Simulation summary

Within DFT-PBEsol, the (11-20) surface of PdZnAl4 in R-3m (4.2 Å film) is found to have a vacuum work function of 4.48 eV. A Sn_Ga center in ordered In0.5Ga0.5Bi in P-4m2, no. 115 (dopant: Sn, 25%) was studied in DFT (LDA), where its electronic density of states near the Fermi level (within about 0.4 eV) equals 0.321 states/eV per atom. The (0001) surface of alpha-quartz SiO2 in P3221 (9.1 Å film) was studied in PBE+D3, where its calculated band-gap energy equals 3.79 eV. When bulk SiO2 (quartz, P3121) is measured, the band gap is 9.0 eV (approximate). Within HSE06@PBE, the (100) facet of ordered Ge0.25Si0.75 in Pmn2_1, no. 31 (hydrogen-terminated film, 3.9 Å thick) is found to have a calculated band-gap energy of 2.83 eV. Within PET-OMAD-S (machine-learned potential), the (010) facet of FeB-type LaSi (5.9 Å thin film) is found to have a γ_surf of 0.87 J/m2. The (010) facet of ordered PdGe0.5Si0.5 in Pmc2_1, no. 26 (18.5 Å thin film) was studied in DFT-PBEsol, where its electronic density of states near the Fermi level (within about 0.2 eV) equals 0.387 states/eV per atom. Within PET-OMAD-S (machine-learned potential), the (0001) facet of Mo3 Rb1 Te3 in P6_3/m, no. 176 (4.6 Å thin film) is found to have a γ_surf of 0.76 J/m2. Within PET-MAD-S 1.6 (machine-learned potential), Ge4 Pt1 in P4/nbm, no. 125 is found to have a bulk modulus of 81 GPa.